We ran SG4 on ordered Cs0.5Rb0.5HCl2 in I422, No. 97 and found that its conduction-band effective mass is 0.43 m_e.

We ran AM05 on Cd_Cu (next to 6 Ag and 6 Cu) in Ag2Cu3 in P4_2/m, No. 84 (on 1 of 18 sublattice sites) (remark: doubtful: it includes the strain energy of another functional's geometry) and found that its substitution energy E_sub is -0.03 eV.